At the ωB97X-D3(BJ) level, gaseous AlMe(OtBu)⁺ (singlet, cation of: (tert-butoxo)(methyl)aluminium) shows a Hirshfeld charge on the Al atom of 0.97 e, a Hirshfeld charge on the methyl ligand of 0.05 e and a Hirshfeld charge on the tert-butoxo ligand of -0.02 e.
At the r²SCAN with spin–orbit coupling + Boltzmann transport level, Cu3Au-type Rh3Hf (remark: the same calculation in r2SCAN missed its lab check) shows an electron mean free path at 295 K, as ρλ over the phonon-limited resistivity of 6.41 nm and a current-weighted electron mean free path at 295 K of 7.82 nm.
According to HSE06 hybrid DFT, Pca2₁ ZrO2 with 6.25% Tb on cation sites, compensated by vacancies on 1.56% of O sites (stress-free, one quasi-random Zr30Tb2O63 cell) has a mean static permittivity (at fixed strain) of 25.9, a static permittivity along the long axis a (at fixed strain) of 20.9, a static permittivity along b (at fixed strain) of 26.6 and a static permittivity along the polar axis c (at fixed strain) of 30.1.
According to ωB97M-V/SMD//B3LYP-D4, the third transition state in the aqueous cleavage of the Si-F bond of Si(OSiH3)3-F (a cluster model of fluorinated SiO2) by water (helped by F⁻) (3 further explicit waters, etchant at 1 mol/L, associative path; at this point: Si-F breaks) has a Si-F Wiberg bond order (bond to the leaving group) of 0.20, an intrinsic atomic orbital charge on the central Si of 1.90 e and an intrinsic atomic orbital charge on the leaving F of -0.65 e.
According to r²SCAN + Landauer transport, the fcc Cu(111) / 4 atomic planes of bcc W(110) / fcc Cu(111) junction (listed from the bottom up, matched at 9:7:9 surface cells, strained by up to 1.7%, each crystal's close-packed rows turned from the last one's by 7° then 7°, the two leads twinned) (remark: this method missed its lab check on sharp joins of pure metals; an idealized interface) has a specific resistance of 2.45 fΩ m², a mean electron reflection probability of 73.2 % and a Landauer conductance per area of 0.2983 ×10¹⁵ S/m².
At the rev-vdW-DF2//r²SCAN+rVV10 level, TMA on Si(111) terminated by one H per top-layer Si atom (coverage 0.87 per nm², intact) (remark: not checked against measurements; counts from the monomer, though the vapour can be largely dimers) shows an adsorption energy (negative if bound) of -0.42 eV.
According to LDA on r²SCAN+rVV10 geometries, a wurtzite ZnO (11-20) slab model (space group P63mc, 10 cation layers, no substrate) (at +2% biaxial strain, bare) (remark: not checked against measurements) has a surface energy (mean of both faces, relative to the equally strained crystal) of 1.13 J/m2, an energy relative to the bulk wurtzite (P63mc) phase without strain of 236.5 meV per cation, an energy of the equally strained crystal that it was cut from relative to the bulk wurtzite (P63mc) phase without strain of 23.1 meV per cation and a magnitude of the difference between its faces' vacuum levels of 0.01 eV.
According to r2SCAN meta-GGA, an excess Cu atom in borophosphosilicate glass with B/Si = 3/14 and P/Si = 2/14 (charge 0, mean over cells' lowest sites) (remark: the glass is a bond-switching model) has a Bader charge of Cu of 0.85 e and a net spin moment of 1 μB.
According to HSE06 hybrid DFT, the point defect Sb_N in wurtzite GaN (#186) (charge +1, spin 1/2, about C1 symmetry, nucleus: Ga with 3 N at 1.91 to 1.94 Å and 1 Sb at 2.42 Å, 2.42 Å from the atom with the most spin) (remark: the isotropic part lacks core polarization) has a principal ⁶⁹Ga hyperfine value (smallest in size) of -11.4 MHz, a principal ⁶⁹Ga hyperfine value (middle in size) of -46.1 MHz and a principal ⁶⁹Ga hyperfine value (largest in size) of -46.6 MHz.
At the a collision-limit estimate on PBE0-D3(BJ) with Lindemann falloff level, the gas-phase reaction Al(CH3CH(CH2)CH3)2(EtCp) → Al(cyclo[C(CH2)CHCHCHCH])(CH3CH(CH2)CH3)2 + CH3 (remark: not checked against measurements) shows a log10 of an upper bound on the rate constant in s⁻¹ (300 °C, in 100 Pa of N2) of -8.9.
According to rev-vdW-DF2//r²SCAN+rVV10, the reaction Ru(C6H6)(chd) → Ru(chd)* + C6H6* (Ru(C6H6)(chd) = (benzene)(1,3-cyclohexadiene)ruthenium) at a full inhibitor layer of aniline (bound by aniline → C6H6N* + ½ H2; 4.5 per nm²), less one molecule per cell, on bare TiN(100) (1.78 nm² cell) (remark: not checked against measurements; from a constrained structure, not a true saddle; its electronic state is in doubt) has an activation barrier (from the adsorbed state) of 3.29 eV.
According to RPBE, pseudomorphic Nb/Pt(111) (remark: the same calculation in r2SCAN+rVV10 missed its lab check on wetting) has an energy per atom to add monolayer 1 from the unstrained bulk metal (negative if it wets) of -0.06 eV, an energy per atom to add monolayer 2 from the unstrained bulk metal of 0.02 eV, an energy per atom to add monolayer 3 from the unstrained bulk metal of 0.23 eV, a change in surface energy from the first monolayer, against the bulk metal of -0.14 J/m², a binding energy per atom of the first monolayer against free atoms (positive if bound) of 6.45 eV and an energy per atom to bury the first monolayer under the substrate's top layer of -1.38 eV.
According to r2SCAN meta-GGA, Nb-doped InGaZnO4 (R3m, 25% of Ga sites substituted, 3.1×10²¹ cm⁻³) (crystal with Ga and Zn in separate layers, periodic array of neutral dopants, at the undoped r2SCAN lattice, site symmetry m, no spin-orbit coupling) (remark: not checked against measurements; another form is close in energy, and other methods may prefer it; dopant states pin the Fermi level, so the carrier count is an estimate) has a mean energy of the third-lowest majority-spin Nb d level in the conduction band (above the valence band edge) of 4.16 eV, a bottom of the third-lowest majority-spin Nb d level in the conduction band (above the valence band edge) of 3.74 eV, a top of the third-lowest majority-spin Nb d level in the conduction band (above the valence band edge) of 4.78 eV, a filling of the third-lowest majority-spin Nb d level in the conduction band of 0.0 % and a share on Nb of the third-lowest majority-spin Nb d level in the conduction band of 61 %.
According to HSE06 band edges on the r²SCAN+rVV10 line-up, a ferroelectric Pca2_1 HfO2(001) film sandwiched between W-terminated WN(0001) electrodes under short-circuit conditions (8 cation planes thick, NiAs-type WN strained to fit the film, abrupt single-domain model, polarization counted from cubic fluorite) (remark: this method missed its lab check; the electrode is strained by up to 6.7%) has an electron barrier (interface that the polarization points away from) of 2.06 eV, an electron barrier (interface that the polarization points toward) of 2.47 eV, a hole barrier (interface that the polarization points away from) of 4.09 eV and a hole barrier (interface that the polarization points toward) of 3.68 eV.
According to r2SCAN meta-GGA, an ordered substitutional alloy with Si occupying 1/8 of the Ge sites in Ge (#227) (neutral Ge7Si cell of symmetry P-43m, in tension along [111], other stresses relaxed) has a true tensile stress (at 15% tensile strain) of 15.0 GPa, a true tensile stress (at 17.5% tensile strain) of 15.4 GPa, a true tensile stress (at 20% tensile strain) of 15.1 GPa and a true tensile stress (at 22.5% tensile strain) of 13.8 GPa.
According to RPBE ΔSCF on r²SCAN+rVV10 geometries, a surface Ir atom (bonded to H and 9 Ir; 0.1 Å above the adsorbate-free surface's top heavy atom) beside the adsorbed product of the step GeH4 → GeH3* + H* on adsorbate-free Ir(111) (coverage 0.98 per nm²) (remark: its lab check passed, but had no case like this; the product may have lower forms) has a core-level Ir 4f7/2 binding energy (from the Fermi level, calibrated to one measured line) of 60.55 eV and a core-level Ir 4f7/2 binding-energy shift (relative to the substrate's own line) of -0.26 eV.
According to r²SCAN+rVV10//rev-vdW-DF2, the AlH(CH3)2Cl* + Ti(CH3)Cl2* ⟶ Al(CH3)2Cl* + TiH(CH3)Cl2* step at the Al-terminated γ-TiAl (110) slab (remark: this method puts whole depositions too far uphill; a bond is so stretched that an adsorbate may be little more than its pieces; the energy of spin polarization is rev-vdW-DF2's; the slab's lower magnetic state isn't used) has a reaction energy (each species adsorbed separately) of -0.48 eV.
At the HSE06 + Boltzmann transport with a constant mean free path level, SrHg2 (P6/mmm) (r2SCAN structure) (remark: not checked against measurements; the lattice has imaginary phonons at 295 K in one or more functionals) shows a transverse orbital magnetoresistance Δρ/ρ (averaged over three axes, with field times mean free path at 100 T nm) of 1.7 %, a transverse orbital magnetoresistance Δρ/ρ (averaged over three axes, with field times mean free path at 1000 T nm) of 35 %, a longitudinal orbital magnetoresistance Δρ/ρ (averaged over three axes, with field times mean free path at 100 T nm) of 0.55 % and a longitudinal orbital magnetoresistance Δρ/ρ (averaged over three axes, with field times mean free path at 1000 T nm) of 10 %.
According to B3LYP-D4/C-PCM with 12 explicit outer waters, aqueous [ZnF4]²⁻ (tetrahedral, singlet) has a mean bond length from Zn to F of 1.936 Å, a number of hydrogen bonds donated to the outer waters of 0.00 and a number of hydrogen bonds accepted from the outer waters of 9.
At the LAK level, CaBe2Ge2-type Pt2LaGe2 (r2SCAN structure) shows a mean Fermi velocity of 5.90 ×10⁵ m/s.
According to optB88-vdW//rev-vdW-DF2, CH2CHOH(ads) → CH2COH(ads) + H(ads) on the Ni(111) surface (remark: the same calculation in rev-vdW-DF2 missed its lab check) has an activation barrier from the adsorbed reactant of 0.57 eV and an energy of the transition state relative to the gas-phase reactant of -0.42 eV.
At the RPBE//rev-vdW-DF2 level, the reaction CH3* → CH2* + H* on Al/Ni-terminated NiAl(110) precovered with 8.5 CH3 per nm² (0.94 nm² cell) (remark: the layer rearranges into a higher form than its reference, and a lower one may exist) shows an activation barrier from the adsorbed reactant of 0.96 eV, a reverse activation barrier from the separately adsorbed products of 0.63 eV and an energy of the transition state less that on the clean surface, both relative to the gas of 1.16 eV.
At the r²SCAN ΔSCF level, a Ga atom (neighbours O at 1.83, 1.92, 1.92 and 2.06 Å; H at 1.71 Å; nearest metal Zn at 2.89 Å; 1.71 Å from the defect) at interstitial H (charge -1; as H on metal; nearest metals Ga at 1.7 Å, In at 2.0 Å, In at 2.4 Å, In at 3.2 Å and Ga at 3.4 Å) in low-density amorphous structure of InGaZnO4 at 4.75 grams per cubic centimetre (remark: not checked against measurements; a learned potential made the glass; usually not the lowest form at this charge; without the cell's charged background, about 0.2 eV higher per unit of positive charge) shows a core-level Ga 2p binding-energy shift (relative to its element's mean in the defect-free film) of -0.30 eV.
At the transition-state theory on ωB97M-V//r²SCAN+rVV10 level, 1-hexene adsorbed on amorphous HfO2 with 6.7 OH per nm² (1.19 nm² cell) (remark: not checked against measurements; one patch of a glass that a learned potential made) shows a Arrhenius activation energy of molecular desorption (250 °C) of 0.83 eV, a log10 of the rate constant of molecular desorption in s⁻¹ (150 °C) of 7.0, a log10 of the rate constant of molecular desorption in s⁻¹ (250 °C) of 8.9, a log10 of the rate constant of molecular desorption in s⁻¹ (350 °C) of 10.2 and a log10 of the rate constant of molecular desorption in s⁻¹ (450 °C) of 11.1.